Within r²SCAN, WSi2 on Si(110), with segregated Au is found to have an interface energy of 1.59 J/m². Within r²SCAN, Mo3S4 on 6H-SiC(000-1) is found to have an interface energy of 1.93 J/m².